Computed values

* Si2CN4 (space group Aea2), +2.4% biaxial strain in the (001) plane, other dimensions held: HSE06@PBE calculated lowest direct band-gap energy E_dir 5.793 eV
* PbSnS2 (space group Pmc21): vdW-DF-cx calculated lowest direct band-gap energy E_dir 0.867 eV
* CaPbZr2O6 (space group I-42m), using the SrPbZr2O6 cell parameters: HSEsol calculated lowest direct band-gap energy E_dir 4.374 eV
* AlB2N3 (space group Fmm2): PBE0@PBE calculated lowest direct band-gap energy E_dir 5.571 eV